Computed values

| compound | system | theory | lowest Wiberg bond order from Cd to the ligand's phenolic O | highest Wiberg bond order from Cd to the ligand's phenolic O | Wiberg bond order from Cd to hydroxide | Wiberg bond order from Cd to water |
|---|---|---|---|---|---|---|
| Cd(C$_6$H$_4$O$_2$)(OH)(H$_2$O)⁻ (aq) | roughly tetrahedral, singlet, ligand bound by 2 phenolic O; ligand, in any protonation state: catecholate | ωB97M-V/SMD//B3LYP-D4 with no outer waters | 0.15 | 0.20 | 0.32 | 0.04 |